DFT results

## monoclinic Ca2InRuO6 in #14
r²SCAN results
magnitude of e²qQ/h at the In site: 42.6 MHz
highest-frequency In NQR line: 6.96 MHz
Ru-site V_zz: -0.99 ×10²¹ V/m²
ruthenium electric field gradient (EFG) asymmetry parameter: 0.76
magnitude of e²qQ/h at the Ru site: 11.1 MHz
highest-frequency Ru NQR line: 3.05 MHz

## AlTiTaO6 in P-31c
r²SCAN results
magnitude of e²qQ/h at the Ti site: 10.8 MHz
highest-frequency Ti NQR line: 2.32 MHz
Ta-site V_zz: -5.39 ×10²¹ V/m²
tantalum electric field gradient (EFG) asymmetry parameter: 0.00
magnitude of e²qQ/h at the Ta site: 413 MHz
highest-frequency Ta NQR line: 88.6 MHz

## monoclinic CrOSe in #12
r²SCAN results
magnitude of e²qQ/h at the O site: 1.13 MHz
highest-frequency O NQR line: 0.298 MHz
Se-site V_zz: 47.0 ×10²¹ V/m²
selenium electric field gradient (EFG) asymmetry parameter: 0.15

## monoclinic CsHICl in #6
r2SCAN+rVV10 results
magnitude of e²qQ/h at the H site: 0.077 MHz
highest-frequency H NQR line: 0.058 MHz
I-site V_zz: 19.6 ×10²¹ V/m²
iodine electric field gradient (EFG) asymmetry parameter: 0.04
magnitude of e²qQ/h at the I site: 327 MHz
highest-frequency I NQR line: 98.0 MHz

## BaS2 in I4/mcm
r2SCAN+rVV10 results
magnitude of e²qQ/h at the S site: 44.6 MHz
highest-frequency S NQR line: 22.3 MHz

## orthorhombic ZrPtGa2 in #63
r²SCAN results
magnitude of e²qQ/h at the Ga site: 11.6 MHz
highest-frequency Ga NQR line: 5.97 MHz

## tetragonal La2Pt3CuP4 in #115
r²SCAN results
magnitude of e²qQ/h at the Cu site: 2.54 MHz
highest-frequency Cu NQR line: 1.27 MHz

## tetragonal Sr2Ir4ZnGe3 in #115
r²SCAN results
magnitude of e²qQ/h at the Zn site: 2.61 MHz
highest-frequency Zn NQR line: 0.782 MHz

## rhombohedral SrCaMg2In4 in #166
r²SCAN results
magnitude of e²qQ/h at the Ca site: 0.727 MHz
highest-frequency Ca NQR line: 0.156 MHz
Mg-site V_zz: 1.59 ×10²¹ V/m²
magnesium electric field gradient (EFG) asymmetry parameter: 0.00
magnitude of e²qQ/h at the Mg site: 7.63 MHz
highest-frequency Mg NQR line: 2.29 MHz

## tetragonal HfNbRu2 in #123
r²SCAN results
magnitude of e²qQ/h at the Nb site: 3.65 MHz
highest-frequency Nb NQR line: 0.608 MHz
Ru-site V_zz: 1.24 ×10²¹ V/m²
ruthenium electric field gradient (EFG) asymmetry parameter: 0.00
magnitude of e²qQ/h at the Ru site: 13.8 MHz
highest-frequency Ru NQR line: 4.13 MHz

## rhombohedral La3AsO3 in #148
r²SCAN results
magnitude of e²qQ/h at the As site: 6.34 MHz
highest-frequency As NQR line: 3.17 MHz
O-site V_zz: -1.49 ×10²¹ V/m²
oxygen electric field gradient (EFG) asymmetry parameter: 0.61
magnitude of e²qQ/h at the O site: 0.923 MHz
highest-frequency O NQR line: 0.260 MHz

## cubic beryllium monoxide in #223
r²SCAN results
magnitude of e²qQ/h at the O site: 1.23 MHz
highest-frequency O NQR line: 0.368 MHz

## triclinic CrV(P2O7)2 in #1
r2SCAN+U results
magnitude of e²qQ/h at the V site: 4.02 MHz
highest-frequency V NQR line: 0.837 MHz

## V3Cr3Sn2 in R32
r²SCAN results
magnitude of e²qQ/h at the Cr site: 5.18 MHz
highest-frequency Cr NQR line: 2.78 MHz
Sn-site V_zz: 3.73 ×10²¹ V/m²
tin electric field gradient (EFG) asymmetry parameter: 0.17

## trigonal VMo2NiP4 in #164
r²SCAN results
magnitude of e²qQ/h at the Mo site: 1.64 MHz
highest-frequency Mo NQR line: 0.492 MHz
Ni-site V_zz: -2.34 ×10²¹ V/m²
nickel electric field gradient (EFG) asymmetry parameter: 0.02
magnitude of e²qQ/h at the Ni site: 9.16 MHz
highest-frequency Ni NQR line: 4.58 MHz

## tetragonal Sc2Cr2Ge2C in #139
r²SCAN results
magnitude of e²qQ/h at the Cr site: 33.3 MHz
highest-frequency Cr NQR line: 16.7 MHz
Ge-site V_zz: 1.12 ×10²¹ V/m²
germanium electric field gradient (EFG) asymmetry parameter: 0.09
magnitude of e²qQ/h at the Ge site: 5.32 MHz
highest-frequency Ge NQR line: 0.885 MHz

## rhombohedral CaCr2HfO6 in #146
r2SCAN+U results
magnitude of e²qQ/h at the Hf site: 1908 MHz
highest-frequency Hf NQR line: 409 MHz

## tetragonal Ba2CaPt4Sn3 in #115
r²SCAN results
magnitude of e²qQ/h at the Ca site: 3.31 MHz
highest-frequency Ca NQR line: 0.709 MHz

## orthorhombic SrPtAu2In in #44
r²SCAN results
magnitude of e²qQ/h at the In site: 79.3 MHz
highest-frequency In NQR line: 13.2 MHz

## TaO2 in I41/amd
r²SCAN results
magnitude of e²qQ/h at the O site: 2.53 MHz
highest-frequency O NQR line: 0.697 MHz

## RbCoBr3 in P63/mmc
r2SCAN+U+rVV10 results
magnitude of e²qQ/h at the Co site: 82.6 MHz
highest-frequency Co NQR line: 17.7 MHz
Br-site V_zz: -16.4 ×10²¹ V/m²
bromine electric field gradient (EFG) asymmetry parameter: 0.49
magnitude of e²qQ/h at the Br site: 122 MHz
highest-frequency Br NQR line: 63.7 MHz

## orthorhombic TaRuSi in #62
r²SCAN results
magnitude of e²qQ/h at the Ru site: 17.6 MHz
highest-frequency Ru NQR line: 5.21 MHz
Si-site V_zz: 1.18 ×10²¹ V/m²
silicon electric field gradient (EFG) asymmetry parameter: 0.08

## La2Ru5B4 in Fmmm
r²SCAN results
magnitude of e²qQ/h at the B site: 0.835 MHz
highest-frequency B NQR line: 0.424 MHz

## CsGd(SO4)2 in R32
r²SCAN results
magnitude of e²qQ/h at the Gd site: 434 MHz
highest-frequency Gd NQR line: 217 MHz
S-site V_zz: -2.86 ×10²¹ V/m²
sulfur electric field gradient (EFG) asymmetry parameter: 0.00
magnitude of e²qQ/h at the S site: 4.80 MHz
highest-frequency S NQR line: 2.40 MHz